First-principles data

DFT (r2SCAN) predicts that Sc3AuO6 (P-1) has a F_vib including zero-point energy at 50 K of 67 meV atom⁻¹, a F_vib including zero-point energy at 100 K of 66 meV atom⁻¹, a F_vib including zero-point energy at 200 K of 58 meV atom⁻¹, a F_vib including zero-point energy at 298 K of 44 meV atom⁻¹, a F_vib including zero-point energy at 600 K of -38 meV atom⁻¹ and a F_vib including zero-point energy at 1000 K of -202 meV atom⁻¹.

r2SCAN+rVV10 predicts that ThSe3 (P2_1/m) has a F_vib including zero-point energy at 50 K of 23 meV atom⁻¹, a F_vib including zero-point energy at 100 K of 17 meV atom⁻¹, a F_vib including zero-point energy at 200 K of -9 meV atom⁻¹, a F_vib including zero-point energy at 298 K of -46 meV atom⁻¹, a F_vib including zero-point energy at 600 K of -203 meV atom⁻¹ and a F_vib including zero-point energy at 1000 K of -471 meV atom⁻¹.

DFT (r2SCAN) predicts that SnBa2O2Se2 (I4/mmm) has a F_vib including zero-point energy at 50 K of 31 meV atom⁻¹, a F_vib including zero-point energy at 100 K of 26 meV atom⁻¹, a F_vib including zero-point energy at 200 K of 6 meV atom⁻¹, a F_vib including zero-point energy at 298 K of -25 meV atom⁻¹, a F_vib including zero-point energy at 600 K of -162 meV atom⁻¹ and a F_vib including zero-point energy at 1000 K of -404 meV atom⁻¹.

r2SCAN+rVV10 predicts that BiS2 (C2/m) has a F_vib including zero-point energy at 50 K of 30 meV atom⁻¹, a F_vib including zero-point energy at 100 K of 24 meV atom⁻¹, a F_vib including zero-point energy at 200 K of 1 meV atom⁻¹, a F_vib including zero-point energy at 298 K of -32 meV atom⁻¹, a F_vib including zero-point energy at 600 K of -178 meV atom⁻¹ and a F_vib including zero-point energy at 1000 K of -430 meV atom⁻¹.

DFT (r2SCAN) predicts that SrF2 (P-62m) has a F_vib including zero-point energy at 50 K of 39 meV atom⁻¹, a F_vib including zero-point energy at 100 K of 37 meV atom⁻¹, a F_vib including zero-point energy at 200 K of 22 meV atom⁻¹, a F_vib including zero-point energy at 298 K of -2 meV atom⁻¹, a F_vib including zero-point energy at 600 K of -119 meV atom⁻¹ and a F_vib including zero-point energy at 1000 K of -332 meV atom⁻¹.

DFT (r2SCAN) predicts that AgKF4 (I4/mcm) has a F_vib including zero-point energy at 50 K of 44 meV atom⁻¹, a F_vib including zero-point energy at 100 K of 39 meV atom⁻¹, a F_vib including zero-point energy at 200 K of 21 meV atom⁻¹, a F_vib including zero-point energy at 298 K of -6 meV atom⁻¹, a F_vib including zero-point energy at 600 K of -131 meV atom⁻¹ and a F_vib including zero-point energy at 1000 K of -354 meV atom⁻¹.

DFT (r2SCAN) predicts that LiH3Se2O6 (Pc) has a F_vib including zero-point energy at 50 K of 124 meV atom⁻¹, a F_vib including zero-point energy at 100 K of 122 meV atom⁻¹, a F_vib including zero-point energy at 200 K of 113 meV atom⁻¹, a F_vib including zero-point energy at 298 K of 98 meV atom⁻¹, a F_vib including zero-point energy at 600 K of 24 meV atom⁻¹ and a F_vib including zero-point energy at 1000 K of -123 meV atom⁻¹.

DFT (r2SCAN) predicts that Ru2Lu2O7 (Fd-3m) has a F_vib including zero-point energy at 50 K of 65 meV atom⁻¹, a F_vib including zero-point energy at 100 K of 63 meV atom⁻¹, a F_vib including zero-point energy at 200 K of 53 meV atom⁻¹, a F_vib including zero-point energy at 298 K of 36 meV atom⁻¹, a F_vib including zero-point energy at 600 K of -53 meV atom⁻¹ and a F_vib including zero-point energy at 1000 K of -226 meV atom⁻¹.

r2SCAN+U gives VHf2Ba3O9 (C2/m) a F_vib including zero-point energy at 50 K of 55 meV atom⁻¹, a F_vib including zero-point energy at 100 K of 52 meV atom⁻¹, a F_vib including zero-point energy at 200 K of 41 meV atom⁻¹, a F_vib including zero-point energy at 298 K of 20 meV atom⁻¹, a F_vib including zero-point energy at 600 K of -81 meV atom⁻¹ and a F_vib including zero-point energy at 1000 K of -271 meV atom⁻¹.

DFT (r2SCAN) gives LuYO4 (Cm) a F_vib including zero-point energy at 50 K of 64 meV atom⁻¹, a F_vib including zero-point energy at 100 K of 62 meV atom⁻¹, a F_vib including zero-point energy at 200 K of 54 meV atom⁻¹, a F_vib including zero-point energy at 298 K of 37 meV atom⁻¹, a F_vib including zero-point energy at 600 K of -50 meV atom⁻¹ and a F_vib including zero-point energy at 1000 K of -222 meV atom⁻¹.

r2SCAN+rVV10 gives ScSbSe3 (P2_1/m) a F_vib including zero-point energy at 50 K of 25 meV atom⁻¹, a F_vib including zero-point energy at 100 K of 20 meV atom⁻¹, a F_vib including zero-point energy at 200 K of -2 meV atom⁻¹, a F_vib including zero-point energy at 298 K of -36 meV atom⁻¹, a F_vib including zero-point energy at 600 K of -184 meV atom⁻¹ and a F_vib including zero-point energy at 1000 K of -440 meV atom⁻¹.

DFT (r2SCAN) predicts that Cu2FeGeS4 (I-42m) has a F_vib including zero-point energy at 50 K of 39 meV atom⁻¹, a F_vib including zero-point energy at 100 K of 36 meV atom⁻¹, a F_vib including zero-point energy at 200 K of 20 meV atom⁻¹, a F_vib including zero-point energy at 298 K of -6 meV atom⁻¹, a F_vib including zero-point energy at 600 K of -126 meV atom⁻¹ and a F_vib including zero-point energy at 1000 K of -345 meV atom⁻¹.

DFT (r2SCAN) gives PdMnAs (P-62m) a F_vib including zero-point energy at 50 K of 22 meV atom⁻¹, a F_vib including zero-point energy at 100 K of 16 meV atom⁻¹, a F_vib including zero-point energy at 200 K of -11 meV atom⁻¹, a F_vib including zero-point energy at 298 K of -48 meV atom⁻¹, a F_vib including zero-point energy at 600 K of -208 meV atom⁻¹ and a F_vib including zero-point energy at 1000 K of -479 meV atom⁻¹.

DFT (r2SCAN) gives wurtzite CdO a F_vib including zero-point energy at 50 K of 46 meV atom⁻¹, a F_vib including zero-point energy at 100 K of 42 meV atom⁻¹, a F_vib including zero-point energy at 200 K of 25 meV atom⁻¹, a F_vib including zero-point energy at 298 K of -1 meV atom⁻¹, a F_vib including zero-point energy at 600 K of -121 meV atom⁻¹ and a F_vib including zero-point energy at 1000 K of -336 meV atom⁻¹.

DFT (r2SCAN) gives ordered Hf0.8Ti0.2C (I4/m) a F_vib including zero-point energy at 50 K of 69 meV atom⁻¹, a F_vib including zero-point energy at 100 K of 68 meV atom⁻¹, a F_vib including zero-point energy at 200 K of 59 meV atom⁻¹, a F_vib including zero-point energy at 298 K of 44 meV atom⁻¹, a F_vib including zero-point energy at 600 K of -40 meV atom⁻¹ and a F_vib including zero-point energy at 1000 K of -206 meV atom⁻¹.

r2SCAN+rVV10 predicts that ordered Mg0.5Zn0.5SnAs2 (I-4) has a F_vib including zero-point energy at 50 K of 30 meV atom⁻¹, a F_vib including zero-point energy at 100 K of 26 meV atom⁻¹, a F_vib including zero-point energy at 200 K of 5 meV atom⁻¹, a F_vib including zero-point energy at 298 K of -27 meV atom⁻¹, a F_vib including zero-point energy at 600 K of -166 meV atom⁻¹ and a F_vib including zero-point energy at 1000 K of -411 meV atom⁻¹.